Simulation summary

ωB97M-V/SMD//B3LYP-D4 with no outer waters predicts that the [CuF4(H2O)2]⁻ anion in water (spin-1 octahedral complex) has a HOMO energy of -11.421 eV, a LUMO energy (may be a diffuse state) of -2.320 eV, a continuum solvation energy of -395.2 kJ/mol and a dipole moment (about the center of mass) of 14.44 D.
ωB97M-V/SMD//B3LYP-D4 with no outer waters predicts that Ce(C6H4O2)2(C6H5O2)(OH)³⁻ (aq) (roughly octahedral, doublet, ligand bound by 5 phenolic O, protonated at phenolic O; ligand, in any protonation state: catecholate) has a HOMO energy of -6.723 eV, a LUMO energy (may be a diffuse state) of 0.768 eV, a continuum solvation energy of -1416.9 kJ/mol and a dipole moment (about the center of mass) of 3.51 D.
ωB97M-V/SMD//B3LYP-D4 with no outer waters gives the [Ti(C6H4O2)2(OH)(H2O)]⁻ anion in water (distorted octahedral, singlet, ligand bound by 4 phenolic O; ligand, in any protonation state: catecholate) a HOMO energy of -7.545 eV, a LUMO energy (may be a diffuse state) of 0.541 eV, a continuum solvation energy of -266.9 kJ/mol and a dipole moment (about the center of mass) of 6.38 D.
ωB97M-V/SMD//B3LYP-D4 with no outer waters gives the [WO2(H3SiO4)2(OH)]⁻ anion in water (distorted trigonal bipyramidal, singlet, ligand bound by 2 O, protonated at O ×6; ligand, in any protonation state: silicate) a HOMO energy of -10.717 eV, a LUMO energy (may be a diffuse state) of 0.532 eV, a continuum solvation energy of -317.5 kJ/mol and a dipole moment (about the center of mass) of 10.63 D.
ωB97M-V/SMD//B3LYP-D4 with no outer waters gives [Cr(H2PO4)2(H2O)4]⁺ in aqueous solution (octahedral, quartet, ligand bound by 2 phosphoryl O, protonated at phosphoryl O ×4; ligand, in any protonation state: phosphate) a HOMO energy of -10.926 eV, a LUMO energy (may be a diffuse state) of 0.047 eV, a continuum solvation energy of -439.3 kJ/mol and a dipole moment (about the center of mass) of 20.98 D.
ωB97M-V/SMD//B3LYP-D4 with no outer waters predicts that the dication [Y(C2HO4)(H2O)6]²⁺ in water (square antiprismatic, singlet, ligand bound by 2 carboxyl O, protonated at carboxyl O; ligand, in any protonation state: oxalate) has a HOMO energy of -10.652 eV, a LUMO energy (may be a diffuse state) of 0.339 eV, a continuum solvation energy of -974.2 kJ/mol and a dipole moment (about the center of mass) of 19.97 D.
ωB97M-V/SMD//B3LYP-D4 with no outer waters predicts that [Hf(C4H2O4)(OH)2(H2O)5]⁰(aq) (dodecahedral, singlet, ligand bound by 1 carboxyl O; ligand, in any protonation state: maleate) has a HOMO energy of -9.739 eV, a LUMO energy (may be a diffuse state) of 0.636 eV, a continuum solvation energy of -217.9 kJ/mol and a dipole moment of 8.19 D.
ωB97M-V/SMD//B3LYP-D4 with no outer waters gives aqueous [Ga(C9H6NO)(H2O)4]²⁺ (octahedral, singlet, ligand bound by 1 phenolic O and 1 ring N; ligand, in any protonation state: 8-hydroxyquinolinate) a HOMO energy of -8.248 eV, a LUMO energy (may be a diffuse state) of -0.234 eV, a continuum solvation energy of -891.9 kJ/mol and a dipole moment (about the center of mass) of 20.04 D.
ωB97M-V/SMD//B3LYP-D4 with no outer waters gives aqueous [Bi(C2H7O7P2)(H2O)7]²⁺ (dodecahedral, singlet, ligand bound by 1 phosphoryl O, protonated at alcohol O and phosphoryl O ×3; ligand, in any protonation state: 1-hydroxyethane-1,1-diphosphonate) a HOMO energy of -10.402 eV, a LUMO energy (may be a diffuse state) of 0.481 eV, a continuum solvation energy of -896.6 kJ/mol and a dipole moment (about the center of mass) of 13.77 D.
ωB97M-V/SMD//B3LYP-D4 with no outer waters gives aqueous [Ru(C2H3N3)2(OH)(H2O)3]²⁺ (octahedral, doublet, ligand bound by 2 ring N, protonated at ring N ×2; ligand, in any protonation state: 1,2,4-triazole) a HOMO energy of -9.475 eV, a LUMO energy (may be a diffuse state) of -0.896 eV, a continuum solvation energy of -788.1 kJ/mol and a dipole moment (about the center of mass) of 8.44 D.
ωB97M-V/SMD//B3LYP-D4 with no outer waters gives the [TiF4(OH)(H2O)]²⁻ dianion in the aqueous phase (octahedral coordination, spin doublet) a HOMO energy of -6.520 eV, a LUMO energy (may be a diffuse state) of 0.813 eV, a continuum solvation energy of -948.7 kJ/mol and a dipole moment (about the center of mass) of 8.50 D.
ωB97M-V/SMD//B3LYP-D4 with no outer waters predicts that the [Ti(C7H4O3)(OH)4]²⁻ dianion in the aqueous phase (octahedral, singlet, ligand bound by 1 carboxyl O and 1 phenolic O; ligand, in any protonation state: salicylate) has a HOMO energy of -8.118 eV, a LUMO energy (may be a diffuse state) of 0.779 eV, a continuum solvation energy of -814.4 kJ/mol and a dipole moment (about the center of mass) of 9.63 D.
ωB97M-V/SMD//B3LYP-D4 with no outer waters predicts that the dication [Ce(C7H5O2)(H2O)7]²⁺ in water (capped square antiprismatic, doublet, ligand bound by 2 carboxyl O; ligand, in any protonation state: benzoate) has a HOMO energy of -9.023 eV, a LUMO energy (may be a diffuse state) of 0.240 eV, a continuum solvation energy of -924.3 kJ/mol and a dipole moment (about the center of mass) of 22.78 D.
ωB97M-V/SMD//B3LYP-D4 with no outer waters predicts that aqueous [SbF4(OH)]²⁻ (distorted square pyramidal, singlet) has a HOMO energy of -8.719 eV, a LUMO energy (may be a diffuse state) of 1.223 eV, a continuum solvation energy of -862.3 kJ/mol and a dipole moment (about the center of mass) of 3.94 D.
ωB97M-V/SMD//B3LYP-D4 with no outer waters predicts that aqueous [Ru(C2H3O2)(OH)(H2O)4] (octahedral, singlet, ligand bound by 1 carboxyl O; ligand, in any protonation state: acetate) has a HOMO energy of -7.289 eV, a LUMO energy (may be a diffuse state) of 0.581 eV, a continuum solvation energy of -183.5 kJ/mol and a dipole moment of 9.88 D.